Computed values

Calculations on a surface N atom (bonded to Si, and to S of the adsorbate; 1.1 Å above the adsorbate-free surface's top heavy atom; one of 2 alike) beside reacted SF6 (split into F2S (on N) and 4 × F (on Si)) on pristine β-Si₃N₄(0001) (coverage 0.67 per nm²) with r²SCAN ΔSCF on r²SCAN+rVV10 geometries (remark: its lab check passed, but had no case like this; the surface is metastable, as it has a lower form; other products may be lower) yield a N 1s core ionization energy (relative to the vacuum level of the surface with no adsorbate, calibrated using one experimental peak) of 403.96 eV, a ΔE_B(N 1s) relative to the substrate line of 1.32 eV, an initial-state component of the N 1s binding energy shift with respect to the substrate line of 0.77 eV and a relaxation contribution to the N 1s chemical shift with respect to the substrate peak of 0.55 eV. With r²SCAN ΔSCF on r²SCAN+rVV10 geometries, we obtain for an N atom (bonded to 2 C and Hf; one of 3 alike) of intact adsorbed Hf(NEtMe)4 on hydroxyl-covered m-HfO₂(-111) with terminal OH at 2.3/nm², bridging OH at 2.3/nm² and H₂O at 2.3/nm² (coverage 0.76 per nm²) (remark: its lab check passed, but had no case like this; at best metastable, as a reacted form is lower; a bond of the surface opens) a N 1s core ionization energy (relative to the vacuum level of the surface with no adsorbate, calibrated using one experimental peak) of 402.12 eV.